cubic Cs2CdNiF6 (Fm-3m) was studied in AM05 (remark: not the ground state; doubtful: it includes the strain energy of another functional's geometry), where its ΔHf equals -2.20 eV per atom.

Within SCAN, trigonal Hf6CN (P312) is found to have a ΔHf of -0.78 eV per atom.

Within SevenNet-0 (machine-learned potential), tetragonal Sr2Pd4CuGa3 (P-4m2) is found to have a ΔHf of -0.63 eV per atom.

Ca2BiSbO6 (R-3) was studied in DFT (LDA) (remark: doubtful: it includes the strain energy of another functional's geometry), where its ΔHf equals -2.35 eV per atom.

monoclinic Pd2NiF8 (C2/m) was studied in DFT-PBEsol (remark: not the ground state), where its ΔHf equals -1.32 eV per atom.

Within rVV10, orthorhombic Sr2CdO3 (Immm) (remark: doubtful: it includes the strain energy of another functional's geometry) is found to have a ΔHf of -2.38 eV per atom.

Within DFT (LDA), trigonal Ru5Rh3Co4 (P3m1) (remark: doubtful: it includes the strain energy of another functional's geometry) is found to have a ΔHf of 0.08 eV per atom.

Within SG4, cubic HfS2 (hafnium disulfide) (Fd-3m) is found to have a ΔHf of -1.55 eV per atom.

Within DFT-HSE06, Sc4Ag2ZnCd (C2/m) (remark: doubtful: it includes the strain energy of another functional's geometry) is found to have a ΔHf of -0.32 eV per atom.

Within r²SCAN+SOC, YPtGa4 (Cmcm) (remark: doubtful: it includes the strain energy of another functional's geometry) is found to have a ΔHf of -0.70 eV per atom.

monoclinic SrCa4O5 (C2/m) was studied in r²SCAN+D3(BJ)-ATM, where its ΔHf equals -3.21 eV per atom.

Within DFT-r2SCAN, Sr2Hg3Al (P-6m2) is found to have a ΔHf of -0.47 eV per atom.

hexagonal Ba3Sr (P-6m2) was studied in PET-OMAD-S (machine-learned potential), where its ΔHf equals 0.01 eV per atom.

hexagonal W2Fe3Si (P63/mmc) was studied in DFT-PBEsol, where its ΔHf equals -0.31 eV per atom.

Within PET-OMat-S (machine-learned potential), cubic NbW (Fd-3m) is found to have a ΔHf of -0.04 eV per atom.

Within vdW-DF-cx, AlB2-type BaGa2 (remark: doubtful: it includes the strain energy of another functional's geometry) is found to have a ΔHf of -0.58 eV per atom.

Within DFT-PBEsol, Ba3SrAg4As2Sb2 (Cm) is found to have a ΔHf of -0.78 eV per atom.

Y2MnSeS3 (R-3m) was studied in DFT-r2SCAN (remark: doubtful: it includes the strain energy of another functional's geometry), where its ΔHf equals -1.98 eV per atom.

Y4Co4Ga (C2/m) was studied in DFT-r2SCAN, where its ΔHf equals -0.18 eV per atom.

Within DFT (LDA), monoclinic InAl5Se5S (Cm) (remark: doubtful: it includes the strain energy of another functional's geometry) is found to have a ΔHf of -0.68 eV per atom.

Within DFT (LDA), monoclinic TiSnSe4 (P2/c) is found to have a ΔHf of -0.69 eV per atom.

Within PET-OMAD-S (machine-learned potential), orthorhombic Rh2Si (Pnma) is found to have a ΔHf of -0.78 eV per atom.

tetragonal Rb2CrCl4 (rubidium tetrachlorochromate(II)) (I4/mmm) was studied in MACE-MPA-0 (machine-learned potential), where its ΔHf equals -1.67 eV per atom.

rhombohedral Ga8NAs7 (R3) was studied in DFT-PBEsol, where its ΔHf equals -0.15 eV per atom.